According to transition-state theory on optB88-vdW//r2SCAN+rVV10, AlCl3 adsorbed on model SiOCH: methylated a-SiO$_2$, 2.8 Si-CH$_3$ nm⁻², 1.4 OH nm⁻² (1.45 nm² periodic slab, gas held at 10 Pa) (remark: not checked against measurements; one patch of a glass that a learned potential made; the slab may have a lower form) has a log₁₀ of the equilibrium fractional surface coverage of the undissociated molecule at 250 °C, reactions excluded of -0.4.
At the transition-state theory on rev-vdW-DF2//r2SCAN+rVV10 level, MoF6 adsorbed on bare Mo(110) (1.12 nm² cell, gas at 10 Pa) (remark: this method missed its lab check on desorption) shows a log₁₀ of the equilibrium fractional surface coverage of the undissociated molecule at 250 °C, reactions excluded of 0.0.
According to transition-state theory on optB88-vdW//r2SCAN+rVV10, MoO2Cl2 adsorbed on a full inhibitor layer of 1,3-dimethylimidazol-2-ylidene (bound by IMe → C5H7N2* + ½ H2; 3.4 per nm²) on bare TiN(100) (1.78 nm² cell, gas at 10 Pa) (remark: not checked against measurements; its electronic state is in doubt; with estimated vibrations) has a log₁₀ of the equilibrium fractional surface coverage of the undissociated molecule at 400 °C, reactions excluded of 0.0.
At the transition-state theory on optB88-vdW//r2SCAN+rVV10 level, MoO2Cl2 adsorbed on a full inhibitor layer of acetic acid (bound by AcOH + OH* → C2H3O2* + H2O; 3.9 per nm²), less one molecule per cell, on a-Ta$_2$O$_5$ slab with 4.7 surface OH per nm² (1.27 nm² periodic slab, gas held at 10 Pa) (remark: not checked against measurements; one patch of a glass that a learned potential made; the slab has a lower form; with estimated vibrations) shows a log₁₀ of the equilibrium fractional surface coverage of the undissociated molecule at 400 °C, reactions excluded of -1.7.
According to transition-state theory on optB88-vdW//r2SCAN+rVV10, pivalic acid adsorbed on a-Si$_3$N$_4$ slab terminated by NH$_2$ (4.3 nm⁻²) and NH (4.3 nm⁻²) (1.16 nm² periodic slab, gas held at 10 Pa) (remark: not checked against measurements; one patch of a glass that a learned potential made; the slab has a lower form) has a log₁₀ of the equilibrium fractional surface coverage of the undissociated molecule at 250 °C, reactions excluded of -3.2.
According to transition-state theory on optB88-vdW//r2SCAN+rVV10, NH3 adsorbed on clean Ru(0001) surface (1.01 nm² periodic slab, gas held at 10 Pa) (remark: not checked against measurements) has a log₁₀ of the equilibrium fractional surface coverage of the undissociated molecule at 250 °C, reactions excluded of -0.9.
According to transition-state theory on optB88-vdW//r2SCAN+rVV10, tetrakis(dimethylamido)hafnium adsorbed on a full inhibitor layer of 1,2,4-triazole (bound by triazole → C2H2N3* + ½ H2; 5.4 per nm²), less one molecule per cell, on clean Cu(111) surface (1.48 nm² periodic slab, gas held at 10 Pa) (remark: not checked against measurements; a better pose may have been missed; the inhibitors move aside, over an unknown barrier; with estimated vibrations) has a log₁₀ of the equilibrium fractional surface coverage of the undissociated molecule at 250 °C, reactions excluded of -3.3.
At the transition-state theory on optB88-vdW//r2SCAN+rVV10 level, MoO2Cl2 adsorbed on a full inhibitor layer of butylphosphonic acid (bound by BuPO3H2 + OH* → PC4H10O3* + H2O; 5.4 per nm²), less one molecule per cell, on a-Al$_2$O$_3$ slab with 7.2 surface OH per nm² (1.11 nm² periodic slab, gas held at 10 Pa) (remark: not checked against measurements; one patch of a glass that a learned potential made; the reference layer relaxed to a lower form; the slab has a lower form; with estimated vibrations) shows a log₁₀ of the equilibrium fractional surface coverage of the undissociated molecule at 400 °C, reactions excluded of -5.8.